monoclinic B6As5Sb (Cm, #8), lattice parameters set to B6P5Sb values; DFT-PBEsol (remark: doubtful); mean electron mass 0.29 electron masses
CO2-III (Cmce), -1.2% uniaxial strain along [100]; PBEsol+D3 (remark: doubtful: the differences between the cells may be largely numerical noise or rounding); mean electron mass 1.61 electron masses
cubic K3SeO4F (P-43m, #215); DFT-PBEsol; mean electron mass 0.65 electron masses
POF (P21), +2.4% uniaxial strain along [001]; rVV10; mean electron mass 1.59 electron masses
monoclinic C6H12N2Te4Sn (C2/c, #15); optB88-vdW; mean electron mass 1.86 electron masses
hexagonal InS (P63/mmc, #194), 2 GPa; TASK; mean electron mass 0.23 electron masses [measured: InS (orthorhombic, Pnnm) at ambient pressure: electron mass = 0.4 m_e]
monoclinic Sn2Cd4Se3Te3 (Cm, #8); GLLB-SC; mean electron mass 0.40 electron masses
Ba2LaTaO6 (R-3), +1.5% uniaxial strain along [1-100]; AM05 (remark: doubtful); mean electron mass 0.75 electron masses
PdSiS (Pca21); DFT-r2SCAN; mean electron mass 0.19 electron masses
SrTaSbO6 (P312); DFT-r2SCAN; mean electron mass 0.59 electron masses
LiAgAlInS4 (I-4); DFT-r2SCAN; mean electron mass 0.30 electron masses
rhombohedral Mg2GaAl3O8 (R3m, #160), biaxial ε∥ = -2.4%, (10-10) plane; DFT-PBEsol; mean electron mass 0.35 electron masses
AsSnPS6 (R3); DFT-r2SCAN; mean electron mass 0.29 electron masses
monoclinic C10H4N2S2 (P21/c, #14); rVV10; mean electron mass 2.40 electron masses
monoclinic AgCdAlTe3 (Cm, #8), biaxial ε∥ = +1.6%, (001) plane; DFT (LDA); mean electron mass 0.07 electron masses
monoclinic CdSbO2F (P21/m, #11); r2SCAN+D3(BJ); mean electron mass 1.17 electron masses